PrTlTe₂ in #166
functional: r²SCAN+rVV10
frequency of the highest phonon mode: 160 cm^-1
highest zone-centre LO frequency: 160 cm^-1
mean vibrational frequency: 80 cm^-1
Debye temperature from the mean phonon frequency: 154 K
largest frequency gap in the phonon band structure: 0 cm^-1
ZPVE: 15.0 meV atom⁻¹

ζ-Nb₂O₅
functional: r²SCAN
O rms vibrational amplitude per axis at 0 K: 5.6 pm
O rms vibrational amplitude per axis at room temperature: 8.3 pm
Nb rms vibrational amplitude per axis at 0 K: 3.3 pm
Nb rms vibrational amplitude per axis at room temperature: 6.6 pm

PdTl₂Se₂ in #55, electron carriers
functional: HSE06 + spin-orbit coupling
absolute Seebeck coefficient S(T = 300 K) at doping level N = 1e+18 cm⁻³: -191 μV/K
absolute Seebeck coefficient S(T = 300 K) at doping level N = 1e+19 cm⁻³: -270 μV/K
absolute Seebeck coefficient S(T = 300 K) at doping level N = 1e+20 cm⁻³: -145 μV/K
absolute Seebeck coefficient S(T = 300 K) at doping level N = 1e+21 cm⁻³: -62 μV/K

Ni₂Sc₃Si₃ in #63
functional: r²SCAN
frequency of the highest phonon mode: 398 cm^-1
mean vibrational frequency: 235 cm^-1
Debye temperature from the mean phonon frequency: 451 K
largest frequency gap in the phonon band structure: 14 cm^-1
ZPVE: 43.7 meV atom⁻¹
c_v at 298 K: 0.528 J g⁻¹ K⁻¹

Ag₂Te₄O₁₁ in #2
functional: r²SCAN + spin-orbit coupling
remark: The holes are so heavy that they may hop rather than move in bands, which the calculation assumes
Seebeck coefficient S (undoped, DOS scattering, 900 K): -996 μV/K

Ti₃O₃N₂ in #36
functional: r²SCAN
enthalpy of formation: -2.56 eV/atom

Ca₅Si₂N₆ in #12
functional: r²SCAN
low-frequency dielectric constant: 22.9

CuO in #87, at T = 300 K
functional: r²SCAN
frequency at 50% cumulative lattice thermal conductivity for 100 nm grains: 101 cm^-1
frequency at 90% cumulative lattice thermal conductivity for 100 nm grains: 242 cm^-1

ErKP₂S₇ in #14
functional: r²SCAN
ion-clamped dielectric constant: 4.59
ionic dielectric constant ε_ion: 3.95
refractive index: 2.14
optical anisotropy Δn: 0.280
reflectance R (hν < E_g): 0.132
clamped-ion polarisability: 34.5 Å³ per formula unit

FeCrP in #62
functional: r²SCAN
mean α_L (100 K): 3.5 ×10⁻⁶ K⁻¹
mean α_L (200 K): 7.5 ×10⁻⁶ K⁻¹
mean α_L (300 K): 9.0 ×10⁻⁶ K⁻¹
mean α_L (400 K): 9.7 ×10⁻⁶ K⁻¹
mean α_L (500 K): 10.0 ×10⁻⁶ K⁻¹
mean α_L (700 K): 10.4 ×10⁻⁶ K⁻¹

Ga₂EuSi₂O₈ in #147
functional: r²SCAN
rms vibrational amplitude of europium along a single axis at T = 0 K: 0.039 angstrom
rms vibrational amplitude of gallium along a single axis at T = 0 K: 0.038 angstrom
rms vibrational amplitude of silicon along a single axis at T = 0 K: 0.042 angstrom
rms vibrational amplitude of oxygen along a single axis at T = 0 K: 0.061 angstrom

ScLuO₃ in #194
functional: r²SCAN
remark: without LO-TO splitting
highest phonon wavenumber at q = 0 (without LO–TO splitting): 690 cm^-1

LaSeF in P-6m2, holes
functional: HSE06 + spin-orbit coupling
absolute Seebeck coefficient S(T = 900 K) at doping level N = 1e+18 cm⁻³: 679 μV/K
absolute Seebeck coefficient S(T = 900 K) at doping level N = 1e+19 cm⁻³: 481 μV/K
absolute Seebeck coefficient S(T = 900 K) at doping level N = 1e+20 cm⁻³: 290 μV/K
absolute Seebeck coefficient S(T = 900 K) at doping level N = 1e+21 cm⁻³: 129 μV/K

CuErS₂ in #62, at T = 300 K
functional: r²SCAN
size of cubic forces relative to harmonic forces in per cent for classical thermal motion: 22
4ph percentage of the scattering rate of heat-carrying modes: 19
percentage contribution of tunneling to thermal conductivity: 9

Ga₄AsP₃ in #215
functional: r²SCAN
F_vib(50 K): 43 meV atom⁻¹
F_vib(100 K): 40 meV atom⁻¹
F_vib(200 K): 26 meV atom⁻¹
F_vib(298 K): 3 meV atom⁻¹
F_vib(600 K): -110 meV atom⁻¹
F_vib(1000 K): -318 meV atom⁻¹

InZnBiS₄ in #74, electron carriers
functional: r²SCAN + spin-orbit coupling
remark: The undoped crystal's own electrons and holes change the coefficient by 10 μV/K or more up to 10¹⁸ per cm³ at 900 K, and the second set's often at heavier doping and lower temperature too. Those values hang on the gap, and on giving electrons and holes the same relaxation time. r2SCAN usually makes a gap too narrow. HSE06 gives these bands a gap of 1.20 eV
absolute Seebeck coefficient S(T = 900 K) at doping level N = 1e+18 cm⁻³: -372 μV/K
absolute Seebeck coefficient S(T = 900 K) at doping level N = 1e+19 cm⁻³: -277 μV/K
absolute Seebeck coefficient S(T = 900 K) at doping level N = 1e+20 cm⁻³: -129 μV/K

HfMnSr₂O₆ in #87
functional: r²SCAN+U
remark: without LO-TO splitting
highest phonon wavenumber at q = 0 (without LO–TO splitting): 823 cm^-1

ZrCu₂Sr₂S₅ in #12
functional: HSE06 + spin-orbit coupling
intrinsic carrier density at 600 K: 1.1e+16 per cm³
intrinsic carrier density at 900 K: 4.6e+17 per cm³

ThRb₂Si₃O₉ in #176
functional: r²SCAN
ion-clamped dielectric constant: 2.63
ionic dielectric constant ε_ion: 5.43
refractive index: 1.62
optical anisotropy Δn: 0.030
reflectance R (hν < E_g): 0.056
clamped-ion polarisability: 20.7 Å³ per formula unit

BaTiO3 in P21/m
functional: r²SCAN
highest longitudinal-optic (LO) polar mode frequency: 866 cm^-1

orthorhombic GeS2 in Fdd2, at 600 K
functional: r²SCAN+rVV10
median heat-carrier MFP: 4.7 nm
median heat-carrier speed: 1.6 km/s
median relaxation time τ of the heat carriers: 2.7 ps

Ba6SnNb4O18 in R-3m
functional: r²SCAN
rms vibrational amplitude of barium along a single axis at T = 298 K: 0.081 angstrom
rms vibrational amplitude of tin along a single axis at T = 298 K: 0.053 angstrom
rms vibrational amplitude of niobium along a single axis at T = 298 K: 0.061 angstrom
rms vibrational amplitude of oxygen along a single axis at T = 298 K: 0.090 angstrom

In₂AgSbTe₂ in #36
functional: HSE06 + spin-orbit coupling
σ_a/τ (undoped, 300 K): 0.00062 ×10¹⁸ per Ω m s
σ_a/τ (undoped, 600 K): 0.054 ×10¹⁸ per Ω m s
σ_a/τ (undoped, 900 K): 0.29 ×10¹⁸ per Ω m s
intrinsic b-axis conductivity normalised by the relaxation time τ at room temperature: 0.0011 ×10¹⁸ per Ω m s
intrinsic b-axis conductivity normalised by the relaxation time τ at 600 K: 0.097 ×10¹⁸ per Ω m s
intrinsic b-axis conductivity normalised by the relaxation time τ at 900 K: 0.52 ×10¹⁸ per Ω m s

Lu₂Cs₃Cl₉ in #167, at T = 300 K
functional: r²SCAN+rVV10
size of cubic forces relative to harmonic forces in per cent for classical thermal motion: 23
4ph percentage of the scattering rate of heat-carrying modes: 14
percentage contribution of tunneling to thermal conductivity: 27

CuYSrTe₃ in #63
functional: r²SCAN + spin-orbit coupling
remark: The undoped crystal's own electrons and holes change the coefficient by 10 μV/K or more up to 10¹⁹ per cm³ at 900 K, and the second set's often at heavier doping and lower temperature too. Those values hang on the gap, and on giving electrons and holes the same relaxation time. r2SCAN usually makes a gap too narrow. HSE06 gives these bands a gap of 0.97 eV
σ_a/τ (undoped, 600 K): 0.0087 ×10¹⁸ per Ω m s
σ_a/τ (undoped, 900 K): 0.14 ×10¹⁸ per Ω m s
intrinsic b-axis conductivity normalised by the relaxation time τ at 600 K: 0.0033 ×10¹⁸ per Ω m s
intrinsic b-axis conductivity normalised by the relaxation time τ at 900 K: 0.054 ×10¹⁸ per Ω m s
intrinsic c-axis conductivity per unit relaxation time (σ_c/τ) at T = 600 K: 0.0048 ×10¹⁸ per Ω m s
intrinsic c-axis conductivity per unit relaxation time (σ_c/τ) at T = 900 K: 0.073 ×10¹⁸ per Ω m s

Fe₂Cs₆O₅ in #8
functional: r²SCAN+U+rVV10
volume: 25.1 Å3/atom

In2TiO5 in Pnma, holes
functional: HSE06 + spin-orbit coupling
remark: The holes are so heavy that they may hop rather than move in bands, which the calculation assumes
absolute Seebeck coefficient S(T = 300 K) at doping level N = 1e+18 cm⁻³: 782 μV/K
absolute Seebeck coefficient S(T = 300 K) at doping level N = 1e+19 cm⁻³: 583 μV/K
absolute Seebeck coefficient S(T = 300 K) at doping level N = 1e+20 cm⁻³: 385 μV/K
absolute Seebeck coefficient S(T = 300 K) at doping level N = 1e+21 cm⁻³: 189 μV/K

InN₂H₅F₂ in #14
functional: HSE
ion-clamped dielectric constant: 2.53
refractive index: 1.59
optical anisotropy Δn: 0.046
reflectance R (hν < E_g): 0.052
clamped-ion polarisability: 7.07 Å³ per formula unit

BaTiGe3O9 in P-6c2
functional: r²SCAN
powder SHG coefficient: 0.11 pm/V
max. d_SHG (all polarizations parallel): 0.15 pm/V
Miller δ: 0.007 pm/V

NdBO3 in P-1
functional: r²SCAN
remark: without LO-TO splitting
highest phonon wavenumber at q = 0 (without LO–TO splitting): 1336 cm^-1

YOF in #62, electron carriers
functional: HSE06 + spin-orbit coupling
absolute Seebeck coefficient S(T = 900 K) at doping level N = 1e+18 cm⁻³: -606 μV/K
absolute Seebeck coefficient S(T = 900 K) at doping level N = 1e+19 cm⁻³: -410 μV/K
absolute Seebeck coefficient S(T = 900 K) at doping level N = 1e+20 cm⁻³: -235 μV/K
absolute Seebeck coefficient S(T = 900 K) at doping level N = 1e+21 cm⁻³: -144 μV/K

Ga₄HgP₄Se in #160
functional: r²SCAN + spin-orbit coupling
remark: The undoped crystal's own electrons and holes change the coefficient by 10 μV/K or more up to 10¹⁸ per cm³ at 900 K, and the second set's often at heavier doping and lower temperature too. Those values hang on the gap, and on giving electrons and holes the same relaxation time. r2SCAN usually makes a gap too narrow. HSE06 gives these bands a gap of 1.53 eV
Seebeck coefficient S (undoped, DOS scattering, 600 K): -916 μV/K
Seebeck coefficient S (undoped, DOS scattering, 900 K): -609 μV/K